We ran r²SCAN+rVV10 on monoclinic InSe (space group C2/m) and found that its reaction energy for release of solid selenium is 1.28 eV per Se atom.
When CsMo2Br7 (space group I4_1/amd) is calculated with r²SCAN+U+rVV10, the altermagnetic (AM) stabilisation energy ΔE = min(E_non-AM) − min(E_AM) is -4.8 meV per magnetic atom.